Calculations on LaBiSe3 (No. 62) with r²SCAN shifted to the HSE06 gap + SOC yield a refractive index at 589 nm (along a) of 4.17, a refractive index at 589 nm (along b) of 4.26 and a refractive index at 589 nm (along c) of 4.76.
Calculations on KAc2PaSe6 (No. 146) with r²SCAN+rVV10 shifted to the HSE06 gap yield a refractive index at 589 nm (across c) of 2.46 and a refractive index at 589 nm (along c) of 2.45.
Calculations on CsLiLa2O4 (No. 63) with r²SCAN shifted to the HSE06 gap yield a refractive index at 589 nm (along a) of 1.96, a refractive index at 589 nm (along b) of 1.94 and a refractive index at 589 nm (along c) of 1.95.
With r²SCAN shifted to the HSE06 gap, we obtain for ZrTiSnO6 (P42nm) a refractive index at 589 nm (across c) of 2.15 and a refractive index at 589 nm (along c) of 2.27.
Calculations on CeRuS3 (Pnma) with r²SCAN shifted to the HSE06 gap yield a refractive index at 589 nm (along a) of 3.33, a refractive index at 589 nm (along b) of 3.08 and a refractive index at 589 nm (along c) of 2.82.
Calculations on K3NdSm2Se6 (C2/m) with r²SCAN+rVV10 shifted to the HSE06 gap yield a refractive index at 589 nm (perpendicular to the ab plane) of 2.32, a refractive index at 589 nm (along b) of 2.51 and a refractive index at 589 nm (along a) of 2.51.
Calculations on CdHf2TeO8 (No. 65) with r²SCAN shifted to the HSE06 gap yield a refractive index at 589 nm (along a) of 1.99, a refractive index at 589 nm (along b) of 1.97 and a refractive index at 589 nm (along c) of 2.06.
With r²SCAN shifted to the HSE06 gap, we obtain for Ca2UN3 (No. 71) a refractive index at 589 nm (along a) of 2.71, a refractive index at 589 nm (along b) of 2.67 and a refractive index at 589 nm (along c) of 2.50.
With r²SCAN shifted to the HSE06 gap, we obtain for Ba3GeO5 (R3m) a refractive index at 589 nm (across c) of 1.84 and a refractive index at 589 nm (along c) of 1.83. As measured, Ba3GeO5 (tetragonal) has a refractive index of 1.9 (at 589 nm, least principal value) and a refractive index of 1.91 (at 589 nm, greatest principal value).
Calculations on Sr2OsO5(OH) (No. 1) with r²SCAN shifted to the HSE06 gap yield a refractive index at 589 nm (at 50° from c) of 2.21, a refractive index at 589 nm (at 8° from b) of 2.30 and a refractive index at 589 nm (at 37° from a) of 2.35.
With r²SCAN shifted to the HSE06 gap, we obtain for AuO (No. 14) a refractive index at 589 nm (along b) of 3.47, a refractive index at 589 nm (nearly perpendicular to the ab plane) of 3.57 and a refractive index at 589 nm (at 9° from a) of 3.98.
Calculations on PdPuCl6 (No. 12) with r²SCAN+rVV10 shifted to the HSE06 gap yield a refractive index at 589 nm (along b) of 2.11, a refractive index at 589 nm (at 56° from c) of 2.24 and a refractive index at 589 nm (at 34° from a) of 4.37.
Calculations on FrK4I5 (No. 71) with r²SCAN shifted to the HSE06 gap + SOC yield a refractive index at 589 nm (along a) of 1.76, a refractive index at 589 nm (along b) of 1.77 and a refractive index at 589 nm (along c) of 1.77.
With r²SCAN shifted to the HSE06 gap, we obtain for Ag2BeSiO4 (No. 29) a refractive index at 589 nm (along a) of 1.99, a refractive index at 589 nm (along b) of 1.97 and a refractive index at 589 nm (along c) of 1.99.
With r²SCAN shifted to the HSE06 gap, we obtain for Sr6N3Br2Cl (No. 164) a refractive index at 589 nm (across c) of 2.19 and a refractive index at 589 nm (along c) of 2.20.
Calculations on C6H6CoNO3P (P-1) with r²SCAN+rVV10 shifted to the HSE06 gap yield a refractive index at 589 nm (at 36° from c) of 1.58, a refractive index at 589 nm (at 48° from a) of 1.79 and a refractive index at 589 nm (at 33° from b) of 1.90.
Calculations on KNaPb2As2 (No. 156) with r²SCAN shifted to the HSE06 gap + SOC yield a refractive index at 589 nm (across c) of 4.33 and a refractive index at 589 nm (along c) of 3.10.
With r²SCAN+U+rVV10 shifted to the HSE06 gap, we obtain for Ga2VCl8 (No. 15) a refractive index at 589 nm (perpendicular to the bc plane) of 1.78, a refractive index at 589 nm (along b) of 1.81 and a refractive index at 589 nm (along c) of 1.83.
With r²SCAN+U shifted to the HSE06 gap, we obtain for tetragonal tungsten bronze K2CeNb5O15 a refractive index at 589 nm (across c) of 2.26 and a refractive index at 589 nm (along c) of 2.27.
With r²SCAN+rVV10 shifted to the HSE06 gap, we obtain for C10H9BrRu (No. 11) a refractive index at 589 nm (along b) of 1.80, a refractive index at 589 nm (nearly perpendicular to the bc plane) of 1.88 and a refractive index at 589 nm (at 5° from c) of 2.08.
Calculations on BaFe4InO7 (No. 4) with r²SCAN+U shifted to the HSE06 gap yield a refractive index at 589 nm (at 40° from a) of 2.27, a refractive index at 589 nm (at 40° from c) of 2.36 and a refractive index at 589 nm (along b) of 2.50.
Calculations on K3Sr2WO6 (No. 2) with r²SCAN+U shifted to the HSE06 gap yield a refractive index at 589 nm (at 31° from c) of 1.84, a refractive index at 589 nm (at 63° from b) of 1.89 and a refractive index at 589 nm (at 26° from a) of 1.94.
With r²SCAN shifted to the HSE06 gap, we obtain for Pb2In(PO4)(P2O7) (No. 14) a refractive index at 589 nm (along b) of 1.83, a refractive index at 589 nm (perpendicular to the ab plane) of 1.84 and a refractive index at 589 nm (along a) of 1.86.
Calculations on C16H14O4 (P-1) with r²SCAN+rVV10 shifted to the HSE06 gap yield a refractive index at 589 nm (at 27° from c) of 1.61, a refractive index at 589 nm (at 37° from a) of 2.04 and a refractive index at 589 nm (at 34° from b) of 2.18.
Calculations on Ba3Fe2O5Te (No. 123) with r²SCAN shifted to the HSE06 gap yield a refractive index at 589 nm (across c) of 2.52 and a refractive index at 589 nm (along c) of 2.65.
With r²SCAN shifted to the HSE06 gap + SOC, we obtain for LiYI4 (No. 12) a refractive index at 589 nm (along a) of 2.11, a refractive index at 589 nm (along b) of 2.15 and a refractive index at 589 nm (perpendicular to the ab plane) of 2.20.
Calculations on BaAg2Se2 (C2/c) with r²SCAN+rVV10 shifted to the HSE06 gap yield a refractive index at 589 nm (at 35° from a) of 2.67, a refractive index at 589 nm (along b) of 2.80 and a refractive index at 589 nm (at 42° from c) of 2.99.
Calculations on K3GdGe3O8(OH)2 (No. 62) with r²SCAN shifted to the HSE06 gap yield a refractive index at 589 nm (along a) of 1.67, a refractive index at 589 nm (along b) of 1.63 and a refractive index at 589 nm (along c) of 1.66.
Calculations on CeBiNSe2 (No. 129) with r²SCAN shifted to the HSE06 gap + SOC yield a refractive index at 589 nm (across c) of 3.60 and a refractive index at 589 nm (along c) of 4.24.
With r²SCAN shifted to the HSE06 gap, we obtain for K2Na2IrO4 (No. 14) a refractive index at 589 nm (at 9° from c) of 1.91, a refractive index at 589 nm (along b) of 2.03 and a refractive index at 589 nm (nearly perpendicular to the bc plane) of 2.12.
Calculations on LiAu2F8 (No. 12) with r²SCAN+rVV10 shifted to the HSE06 gap yield a refractive index at 589 nm (at 50° from a) of 0.71, a refractive index at 589 nm (at 36° from c) of 1.22 and a refractive index at 589 nm (along b) of 1.66.
Calculations on Cs3RbTc2O8 (C2/m) with r²SCAN shifted to the HSE06 gap yield a refractive index at 589 nm (at 8° from a) of 1.44, a refractive index at 589 nm (along b) of 1.67 and a refractive index at 589 nm (nearly perpendicular to the ab plane) of 1.73.